First-principles data

Q: What does GGA-PBEsol give for Ba2Ag2SeTeF2 (P4mm) (+1.5% biaxial strain in the (100) plane)?
A: The calculated bandgap energy is 1.19 eV.

Task: estimate the DFT-LDA result for ReSeTe (Pm).
Answer: calculated bandgap energy 0.00 eV

Task: estimate the M08-SO result for Cd3ZnS2Te2 (R3m).
Answer: calculated bandgap energy 2.39 eV

Task: estimate the HSE06 hybrid DFT result for Ta3NbHf2C6 (P3m1).
Answer: calculated bandgap energy 0.00 eV

Q: What does r2SCAN meta-GGA give for TiMoC (Pmn21)?
A: The calculated bandgap energy is 0.00 eV.

Task: estimate the HSE06 hybrid DFT result for Sr3BPO3 (P63/mmc) (with the lattice vectors of Ba3BPO3).
Answer: calculated bandgap energy 2.29 eV

Q: What does BEEF-vdW give for Sc4NbV3Si4 (I-42m) (remark: doubtful: the cell isn't fully relaxed)?
A: The calculated bandgap energy is 0.00 eV.

Q: What does DFT-LDA give for In6AsSb5 (P3m1)?
A: The calculated bandgap energy is 0.00 eV.

Q: What does HSE06 hybrid DFT give for BaScIn2 (P4/mmm) (on the lattice of BaYIn2)?
A: The calculated bandgap energy is 0.00 eV.

Task: estimate the HISS result for MnAl (P4/mmm) (at 15 GPa).
Answer: calculated bandgap energy 0.00 eV

Task: estimate the r2SCAN meta-GGA result for LiAu (P4/mmm) (3/3 superlattice).
Answer: calculated bandgap energy 0.00 eV

Q: What does M08-HX give for Hf2SnS6 (P-3m1) (at 1 GPa)?
A: The calculated bandgap energy is 4.23 eV.

Task: estimate the HSE06 hybrid DFT result for ZrMoSe4 (P-6m2).
Answer: calculated bandgap energy 0.00 eV

Task: estimate the r2SCAN meta-GGA result for Mg2SiGeSb4 (I-4).
Answer: calculated bandgap energy 0.77 eV

Task: estimate the HSE06 hybrid DFT result for YCuSnSe2S (Cc) (+2.4% (100) biaxial strain).
Answer: calculated bandgap energy 1.96 eV

Task: estimate the HSE06 hybrid DFT result for CdHg2S3 (Imm2).
Answer: calculated bandgap energy 0.92 eV

Task: estimate the DFT-LDA result for Sc2Ir3Ga (R-3m).
Answer: calculated bandgap energy 0.00 eV

Q: What does HISS give for TiPtZn (P4/nmm)?
A: The calculated bandgap energy is 0.00 eV.

Q: What does HSE06+D3(BJ) give for W3MoS2Se6 (P3m1)?
A: The calculated bandgap energy is 1.03 eV.

Task: estimate the GGA-PBEsol result for Hf2AlO (P63/mmc).
Answer: calculated bandgap energy 0.00 eV

Task: estimate the vdW-DF-cx result for NaSr2LaSe4 (P2/m) (-1.5% (001) biaxial strain).
Answer: calculated bandgap energy 1.42 eV

Q: What does r²SCAN+rVV10+SOC give for Ce2N2Se (P-3m1) (-2% (0001) biaxial strain)?
A: The calculated bandgap energy is 0.99 eV.

Q: What does SCAN0 give for InGa2N3 (Imm2) (under 5 GPa)?
A: The calculated bandgap energy is 2.91 eV.

Q: What does DSH give for NaYO2 (P63/mmc)?
A: The calculated bandgap energy is 7.17 eV.